{"compound": "3C-SiC", "space_group": "F-43m", "system": "interstitial C, net spin 0 μB at charge +2 and 1 μB at charge +1", "method": "r²SCAN", "remark": "such values missed their lab check", "Franck–Condon shift d_FC in charge state +2, from the geometry of charge state +1 [eV]": 0.49, "dimensionless Huang–Rhys coupling constant S for the defect relaxing in charge state +2 from its charge +1 geometry": 7.8, "energy of the effective phonon mode at charge +2, 1D configuration coordinate for the +2/+1 transition [meV]": 58, "Franck–Condon shift d_FC in charge state +1, from the geometry of charge state +2 [eV]": 0.47, "dimensionless Huang–Rhys coupling constant S for the defect relaxing in charge state +1 from its charge +2 geometry": 7.2, "energy of the effective phonon mode at charge +1, 1D configuration coordinate for the +2/+1 transition [meV]": 60}
{"compound": "alpha-quartz SiO2", "space_group": "P3221", "system": "C on Si's site next to interstitial H, net spin 0 μB at charge +1 and 1 μB at charge 0, in a metastable form at charge 0", "method": "HISS", "remark": "one charge is never the lowest (negative U); such values missed their lab check", "Franck–Condon shift d_FC in charge state +1, from the geometry of charge state 0 [eV]": 2.92, "Franck–Condon shift d_FC in charge state 0, from the geometry of charge state +1 [eV]": 2.11}